DFT results

formula	case	functional	remark	magnitude of the imaginary mode of S in a rigid host, lowest of three modes [cm^-1]	intermediate of the three vibrational eigenfrequencies of the S atom in a static host [cm^-1]	ν<sub>max</sub> of the three S modes (host fixed) [cm^-1]
single S atom inserted into amorphous Ti<sub>35</sub>Si<sub>22</sub>N<sub>43</sub>	in one cell, at the highest saddle of the easiest endless path, with nearby atoms Ti 2.29, Ti 2.30, Si 2.39, Ti 2.46, Si 2.59 Å away	r2SCAN	a learned potential made the glass	112	228	430